* CsRb7Te4 [Pm]: SCAN+rVV10 energy relative to the composition-weighted average of Cs2Te and Rb2Te in their Pnma forms 10.07 meV atom⁻¹